formula, symmetry, case, functional, result, experimental value
CGe3Si4, "P-43m, #215", -, PET-OMAD-S (machine-learned potential), shear modulus (Hill average) 49.52 GPa; Young's modulus (Hill average) 127.2 GPa; highest zone-centre vibration of the computed cell 572.9 cm⁻¹; energy of mixing from SiC and SiGe in the F-43m structure 223.2 meV/atom; Poisson's ratio (Hill average) 0.285; Vickers hardness (empirical estimate) 7.478 GPa, -
ordered Cd0.5Zn0.5S, "P-4m2, #115", biaxially strained by +1.2% in the (001) plane, GGA-PBEsol, shear modulus (Hill average) 24.14 GPa; Young's modulus (Hill average) 64.73 GPa; elastic constant C11 106.7 GPa; elastic constant C12 37.61 GPa; elastic constant C13 59.20 GPa, -
zinc-blende ZnSe, F-43m, +1% biaxial strain in the (001) plane, GGA-PBEsol, "shear modulus (Hill average) 28.66 GPa; Young's modulus (Hill average) 74.73 GPa; energy relative to the unstrained cell 0.781 meV/atom; mean in-plane stress, positive in tension 0.712 GPa; Poisson's ratio (Hill average) 0.304", "unstrained ZnSe (F-43m): shear modulus 29.1 GPa, Young's modulus 71 GPa (298 K, Irtran 4); unstrained ZnSe (zinc blende, F-43m): Poisson's ratio 0.28"
AlHfPd2, "Fm-3m, #225", using the HfCu2Al cell parameters, PET-OMAD-S (machine-learned potential), shear modulus (Hill average) 41.16 GPa; Young's modulus (Hill average) 117.1 GPa; elastic constant C11 283.7 GPa; elastic constant C12 235.4 GPa; elastic constant C44 58.79 GPa; Poisson's ratio (Hill average) 0.422, -
Li2O3Si, "Cmc21, #36", -, GGA-PBEsol, shear modulus (Hill average) 50.46 GPa; Young's modulus (Hill average) 124.9 GPa; Poisson's ratio (Hill average) 0.238; longitudinal speed of sound in a polycrystal 7.608 km/s; transverse speed of sound in a polycrystal 4.463 km/s, -
GaAlN2, R3m, -, GGA-PBEsol, shear modulus (Hill average) 111.2 GPa; Young's modulus (Hill average) 280.4 GPa; elastic constant C11 381.4 GPa; elastic constant C12 120.2 GPa; elastic constant C13 85.62 GPa, -
ClNa, -, -, GGA-PBEsol, shear modulus (Hill average) 15.57 GPa; Young's modulus (Hill average) 39.07 GPa; elastic constant C11 56.67 GPa; elastic constant C12 11.50 GPa; elastic constant C44 12.09 GPa; highest zone-centre vibration of the computed cell 188.9 cm⁻¹, "shear modulus 14.9 GPa (halite, isotropic polycrystal average), Young's modulus 40 GPa (rock salt), C11 48.5 GPa (rocksalt), C12 12.4 GPa (rock-salt, single crystal, 298 K), C44 12.75 GPa (halite, single crystal, 290 K)"
half-Heusler LiZnAs, F-43m, -, GGA-PBEsol, shear modulus (Hill average) 43.90 GPa; Young's modulus (Hill average) 106.0 GPa; elastic constant C11 109.8 GPa; elastic constant C12 35.69 GPa; elastic constant C44 49.16 GPa; Poisson's ratio (Hill average) 0.207, -